First-principles data

We ran r2SCAN on HSE06 geometries on Li on Ga's site next to interstitial Li in β-Ga2O3 (space group C2/m) (charge 0, spin 1/2, on the Ga site with 4 O at a mean 1.84 Å, about C1 symmetry, nucleus: Ga with 4 O at 1.81 to 1.88 Å, 1.88 Å from the atom with the most spin) (remark: a lower, rearranged state exists) and found that its ⁶⁹Ga nuclear quadrupole coupling eQV_zz/h is -22.9 MHz and its integrated spin magnetization in the atom's Voronoi volume is -0.006 electrons.
When Cl on O's site next to Ga on Zr's site in monoclinic ZrO2 (space group P21/c) (charge -1, spin 1/2, on the O site with 3 Zr at a mean 2.09 Å, about C1 symmetry, nucleus: Ga with 5 O at 1.90 to 2.11 Å and 1 Cl at 2.34 Å, part of the defect, 4.63 Å from the atom with the most spin) is calculated with DD-PBE0 on HSE06 geometries (remark: this charge is never the stable one; the sign means little, as η is near 1), the ⁶⁹Ga nuclear quadrupole coupling eQV_zz/h is -14.4 MHz.
When the calcium–sulfur complex (Ca_{Ga}–S_{N}) in wurtzite gallium(III) nitride (space group No. 186) (charge +1, spin 1/2, about Cs symmetry, nucleus: Ga with 4 N at 1.93 to 1.95 Å, 4.64 Å from the atom with the most spin, mean of 2 alike) is calculated with DD-PBE0 on HSE06 geometries, the ⁶⁹Ga nuclear quadrupole coupling eQV_zz/h is -5.12 MHz and the integrated spin magnetization in the atom's Voronoi volume is 0.004 electrons.
When Ga on Mg's site next to Sc on Mg's site in MgO (space group Fm-3m) (charge -1, spin 1/2, about C2v symmetry, nucleus: Ga with 6 O at 2.19 to 2.44 Å, part of the defect, 2.71 Å from the atom with the most spin) is calculated with r2SCAN on HSE06 geometries, the ⁶⁹Ga nuclear quadrupole coupling eQV_zz/h is -10.8 MHz and the integrated spin magnetization in the atom's Voronoi volume is 0.038 electrons.